Calculated properties

* Ba2LaCu2TaO8 [P4/mmm]: r2SCAN per-atom electron population of the occupied Cu(3d) states 9.3, centroid of the occupied Cu 3d PDOS (E_VBM = 0) -2.39 eV, per-atom electron population of the occupied Ta(5d) states 2.4, centroid of the occupied Ta 5d PDOS (E_VBM = 0) -4.64 eV, per-atom electron population of the occupied O(2p) states 5.1, centroid of the occupied O 2p PDOS (E_VBM = 0) -2.87 eV
* La3GdO [Pm-3m]: r²SCAN+rVV10 G-modulus 28.6 GPa, elastic modulus (E) 72.0 GPa, Poisson ratio (ν) 0.26, crystal density 7.08 g cm⁻³, bulk modulus under hydrostatic loading 50.0 GPa, universal anisotropy index A^U 0.52
* SrP [P-62m]: r²SCAN+rVV10 Pugh's ratio B/G 1.66, longitudinal sound velocity vL 5.06 km/s, transverse sound velocity 2.92 km/s, mean sound velocity vm 3.24 km/s, Debye temperature (ΘD) 317 K, lower limit of lattice thermal conductivity 0.66 W/m-K
* Rb2Ti4O9 [C2/m]: HSE06 calculated smallest valence-to-conduction band separation at the same k-point 4.87 eV, calculated band-gap energy (incl. SOC) 4.79 eV
* HgCd4Po5 [R3m]: r²SCAN+rVV10 real permittivity ε′ at 633 nm 13, imaginary part of the dielectric function at 633 nm 10
* Ca2La2Rh [P4/mmm]: r2SCAN Fermi-level DOS projected onto Ca 3d orbitals (per eV per Ca atom) 0.45, Fermi-level DOS projected onto La 5d orbitals (per eV per La atom) 1.11, Fermi-level DOS projected onto La 4f orbitals (per eV per La atom) 0.088, Fermi-level DOS projected onto Rh 4d orbitals (per eV per Rh atom) 0.14
* Na2Ti(OH)6 [R-3]: r²SCAN+rVV10 average Na Bader charge 0.88 e, average Ti Bader charge 2.41 e, average O Bader charge -1.27 e, average H Bader charge 0.58 e
* Zr2Al5Si [Pbam]: r2SCAN electric field gradient (EFG) Vzz at zirconium nuclei 0.49 ×10²¹ V/m², asymmetry parameter η of the Zr EFG tensor 0.46, magnitude of the Zr quadrupole coupling constant 2.10 MHz, highest ν_NQR(Zr) 0.606 MHz, electric field gradient (EFG) Vzz at silicon nuclei 4.78 ×10²¹ V/m², asymmetry parameter η of the Si EFG tensor 0.00
* LaNiOs [Imma]: r2SCAN μ0M 0.022 T, degree of spin polarisation at the Fermi energy -13 %
* C10H10O7 [P-1]: r²SCAN + spin-orbit coupling Eg (r2SCAN+SOC) 3.73 eV
* Nb5Pt3O [P63/mcm]: r2SCAN imaginary part of the dielectric constant due to interband transitions at 3 eV 21, imaginary part of the dielectric constant due to interband transitions at 5 eV 11
* Ba2P2Se6 [R-3]: r²SCAN+rVV10 E_above_hull 50 meV per atom, cohesive energy Ec 3.94 eV atom⁻¹, crystal density 4.77 g cm⁻³